Calculated properties

* CuAu-ordered AlGaAs₂ in P4̄m2, platinum substituting for aluminum (Pt_Al), atomically ordered alloy: HSE06 hybrid DFT most positive stable charge state 1 e, lowest stable charge state -2 e
* oxidative addition reaction MoCl₄ + N₂H₄ → Mo(NH₂)₂Cl₄ in the gas phase: r2SCAN-D4//ωB97X-D3(BJ) (remark: the same calculation in ωB97M-V missed its lab check on transition metals' reaction enthalpies; the path may end in a higher isomer of the product) heat of reaction ΔH at 298 K -129.0 kJ/mol